{"compound": "Ge2 Hf1 Mo1", "space_group": "#166", "method": "PET-MAD-S 1.6 (machine-learned potential)", "remark": "without LO-TO splitting", "highest phonon wavenumber at q = 0 (without LO–TO splitting) [cm^-1]": 246}
{"compound": "Nb4 Si4 Ta1 Ti1", "space_group": "#83", "system": "+1% biaxial strain in the (001) plane, other dimensions held", "method": "TPSS", "density of states N(E) averaged over approximately EF ± 0.2 eV [states/eV per atom]": 0.562}
{"compound": "Bi2 Ca1 N6 Zn3", "space_group": "#1", "method": "r2SCAN+D3(BJ)-ATM", "volume per atom [A^3/atom]": 14.6}
{"compound": "Al2 Ga1 In1 N4", "space_group": "#111", "system": "at 5 GPa", "method": "DFT-r2SCAN", "ΔV/V0 [%]": -2.482}
{"compound": "BaHfAs2O8", "space_group": "C2/m", "system": "on the lattice of BaHfP2O8", "method": "DFT-r2SCAN", "remark": "without LO-TO splitting", "highest phonon wavenumber at q = 0 (without LO–TO splitting) [cm^-1]": 985}
{"compound": "Re3 S6 Te2 W1", "space_group": "#156", "method": "DFT-HSE06", "remark": "doubtful: the run may have ended in a false, metastable or unconverged electronic or spin state", "maximum site-projected spin moment [Bohr magnetons]": 0.145}
{"compound": "2H-VSe₂", "method": "r2SCAN+D3(BJ)+SOC", "net magnetic moment μ [μB per atom]": 0.33}
{"compound": "Cs2 Hg1 Se2", "space_group": "#139", "method": "PET-OMat-S (machine-learned potential)", "mean phonon thermal conductivity κph at a temperature of 300 K [W m-1 K-1]": 0.495, "κ_lat ⊥ c at 300 K [W m-1 K-1]": 0.524, "c-axis lattice thermal conductivity at 300 K [W m-1 K-1]": 0.437, "lattice thermal conductivity (κxx + κyy + κzz)/3 at 300 K with one isotope per element [W m-1 K-1]": 0.494}